First-principles data

According to r2SCAN+rVV10 shifted to the HSE06 gap, Rb3GeCl7 (space group P4/mbm) has an optical absorption edge at 1 μm⁻¹ (direct transitions only) of 3.61 eV, a computed E<sub>onset</sub> − E<sub>g</sub> of 0.12 eV, an optical absorption edge at 10 μm⁻¹ (direct transitions only) of 4.52 eV, an absorption coefficient at 589 nm from direct transitions of 0.00 per μm and an ideal PCE at 0.5 μm absorber thickness (direct transitions only) of 0.8 %.
At the r2SCAN shifted to the HSE06 gap level, AgCu2F5 (space group Cmcm) shows an optical absorption edge at 1 μm⁻¹ (direct transitions only) of 3.20 eV, a computed E<sub>onset</sub> − E<sub>g</sub> of 0.06 eV, an optical absorption edge at 10 μm⁻¹ (direct transitions only) of 3.72 eV, an absorption coefficient at 589 nm from direct transitions of 0.00 per μm and an ideal PCE at 0.5 μm absorber thickness (direct transitions only) of 2.3 %.
According to r2SCAN shifted to the HSE06 gap + spin-orbit coupling, K2PbCl2F2 (space group I4/mmm) has an optical absorption edge at 1 μm⁻¹ (direct transitions only) of 3.45 eV, a computed E<sub>onset</sub> − E<sub>g</sub> of 0.00 eV, an optical absorption edge at 10 μm⁻¹ (direct transitions only) of 4.71 eV, an absorption coefficient at 589 nm from direct transitions of 0.00 per μm and an ideal PCE at 0.5 μm absorber thickness (direct transitions only) of 1.5 %.
At the r2SCAN shifted to the HSE06 gap level, RbNaTa<sub>2</sub>O<sub>6</sub> (space group P4/mmm, no. 123) shows an optical absorption edge at 1 μm⁻¹ (direct transitions only) of 4.28 eV, a computed E<sub>onset</sub> − E<sub>g</sub> of 0.68 eV, an optical absorption edge at 10 μm⁻¹ (direct transitions only) of 4.45 eV, an absorption coefficient at 589 nm from direct transitions of 0.00 per μm and an ideal PCE at 0.5 μm absorber thickness (direct transitions only) of 0.0 %.
At the r2SCAN+rVV10 shifted to the HSE06 gap level, C<sub>15</sub>H<sub>11</sub>ClO<sub>2</sub> (space group P-1, no. 2) shows an optical absorption edge at 1 μm⁻¹ (direct transitions only) of 3.75 eV, a computed E<sub>onset</sub> − E<sub>g</sub> of 0.09 eV, an optical absorption edge at 10 μm⁻¹ (direct transitions only) of 4.00 eV, an absorption coefficient at 589 nm from direct transitions of 0.00 per μm and an ideal PCE at 0.5 μm absorber thickness (direct transitions only) of 0.4 %.
At the r2SCAN+U shifted to the HSE06 gap level, ZnVSiO<sub>5</sub> (space group P-1, no. 2) shows an optical absorption edge at 1 μm⁻¹ (direct transitions only) of 2.92 eV, a computed E<sub>onset</sub> − E<sub>g</sub> of 0.13 eV, an optical absorption edge at 10 μm⁻¹ (direct transitions only) of 3.18 eV, an absorption coefficient at 589 nm from direct transitions of 0.00 per μm and an ideal PCE at 0.5 μm absorber thickness (direct transitions only) of 5.1 %.
At the r2SCAN shifted to the HSE06 gap level, Sr<sub>2</sub>ZnTeO<sub>6</sub> (space group C2/m, no. 12) shows an optical absorption edge at 1 μm⁻¹ (direct transitions only) of 4.06 eV, a computed E<sub>onset</sub> − E<sub>g</sub> of 0.60 eV, an optical absorption edge at 10 μm⁻¹ (direct transitions only) of 4.70 eV, an absorption coefficient at 589 nm from direct transitions of 0.00 per μm and an ideal PCE at 0.5 μm absorber thickness (direct transitions only) of 0.0 %.
At the r2SCAN shifted to the HSE06 gap level, LiYS<sub>2</sub> (space group R-3m, no. 166) shows an optical absorption edge at 1 μm⁻¹ (direct transitions only) of 4.01 eV, a computed E<sub>onset</sub> − E<sub>g</sub> of 1.11 eV, an optical absorption edge at 10 μm⁻¹ (direct transitions only) of 4.04 eV, an absorption coefficient at 589 nm from direct transitions of 0.00 per μm and an ideal PCE at 0.5 μm absorber thickness (direct transitions only) of 0.0 %.
According to r2SCAN+U shifted to the HSE06 gap, Na<sub>2</sub>NiZr(P<sub>2</sub>O<sub>7</sub>)<sub>2</sub> (space group P1, no. 1) has an optical absorption edge at 1 μm⁻¹ (direct transitions only) of 5.70 eV, a computed E<sub>onset</sub> − E<sub>g</sub> of 0.10 eV, an optical absorption edge at 10 μm⁻¹ (direct transitions only) of 6.16 eV, an absorption coefficient at 589 nm from direct transitions of 0.00 per μm and an ideal PCE at 0.5 μm absorber thickness (direct transitions only) of 0.0 %.
According to r2SCAN shifted to the HSE06 gap, RbTl<sub>2</sub>MgF<sub>5</sub> (space group Immm, no. 71) has an optical absorption edge at 1 μm⁻¹ (direct transitions only) of 4.78 eV, a computed E<sub>onset</sub> − E<sub>g</sub> of 0.19 eV, an optical absorption edge at 10 μm⁻¹ (direct transitions only) of 4.86 eV, an absorption coefficient at 589 nm from direct transitions of 0.00 per μm and an ideal PCE at 0.5 μm absorber thickness (direct transitions only) of 0.0 %.
According to r2SCAN+rVV10 shifted to the HSE06 gap, K<sub>3</sub>DyY<sub>2</sub>S<sub>6</sub> (space group C2/m, no. 12) (remark: 4f levels left out) has an optical absorption edge at 1 μm⁻¹ (direct transitions only) of 3.98 eV, a computed E<sub>onset</sub> − E<sub>g</sub> of 0.72 eV, an optical absorption edge at 10 μm⁻¹ (direct transitions only) of 4.05 eV, an absorption coefficient at 589 nm from direct transitions of 0.00 per μm and an ideal PCE at 0.5 μm absorber thickness (direct transitions only) of 0.0 %.
According to r2SCAN shifted to the HSE06 gap, Ca4LuO(BO3)3 (space group Cm) has an optical absorption edge at 1 μm⁻¹ (direct transitions only) of 6.72 eV, a computed E<sub>onset</sub> − E<sub>g</sub> of 0.48 eV, an optical absorption edge at 10 μm⁻¹ (direct transitions only) of 7.61 eV, an absorption coefficient at 589 nm from direct transitions of 0.00 per μm and an ideal PCE at 0.5 μm absorber thickness (direct transitions only) of 0.0 %.
According to r2SCAN shifted to the HSE06 gap, Zn<sub>3</sub>Sn<sub>2</sub>O<sub>7</sub> (space group Cmc2<sub>1</sub>, no. 36) has an optical absorption edge at 1 μm⁻¹ (direct transitions only) of 3.35 eV, a computed E<sub>onset</sub> − E<sub>g</sub> of 0.35 eV, an optical absorption edge at 10 μm⁻¹ (direct transitions only) of 4.24 eV, an absorption coefficient at 589 nm from direct transitions of 0.00 per μm and an ideal PCE at 0.5 μm absorber thickness (direct transitions only) of 1.9 %.
According to r2SCAN shifted to the HSE06 gap, RaHgF<sub>4</sub> (space group C2/c, no. 15) has an optical absorption edge at 1 μm⁻¹ (direct transitions only) of 5.21 eV, a computed E<sub>onset</sub> − E<sub>g</sub> of 0.85 eV, an optical absorption edge at 10 μm⁻¹ (direct transitions only) of 5.97 eV, an absorption coefficient at 589 nm from direct transitions of 0.00 per μm and an ideal PCE at 0.5 μm absorber thickness (direct transitions only) of 0.0 %.
At the r2SCAN+rVV10 shifted to the HSE06 gap level, RbGeI3 (space group Pnma) shows an optical absorption edge at 1 μm⁻¹ (direct transitions only) of 2.88 eV, a computed E<sub>onset</sub> − E<sub>g</sub> of 0.14 eV, an optical absorption edge at 10 μm⁻¹ (direct transitions only) of 3.39 eV, an absorption coefficient at 589 nm from direct transitions of 0.00 per μm and an ideal PCE at 0.5 μm absorber thickness (direct transitions only) of 5.6 %.
At the r2SCAN shifted to the HSE06 gap + spin-orbit coupling level, Bi(HSeO<sub>3</sub>)(SeO<sub>3</sub>) (space group Cmc2<sub>1</sub>, no. 36) shows an optical absorption edge at 1 μm⁻¹ (direct transitions only) of 4.76 eV, a computed E<sub>onset</sub> − E<sub>g</sub> of 0.22 eV, an optical absorption edge at 10 μm⁻¹ (direct transitions only) of 4.99 eV, an absorption coefficient at 589 nm from direct transitions of 0.00 per μm and an ideal PCE at 0.5 μm absorber thickness (direct transitions only) of 0.0 %.